Simulation summary

Formula & Symmetry & System & Theory & Remark & Result \\
\hline
PbSi$_2$Ge$_3$ & I$\bar{4}$m2 & - & GGA-PBEsol & doubtful & density of states within about 0.2 eV of the Fermi level 0.072 states/eV per atom \\
Nb4C3 & R-3m & -1.5% uniaxial strain along [11-20], other dimensions held & GGA-PBEsol & - & density of states within about 0.2 eV of the Fermi level 0.374 states/eV per atom; energy relative to the unstrained cell 4.241 meV/atom; uniaxial stress, positive in tension -7.279 GPa \\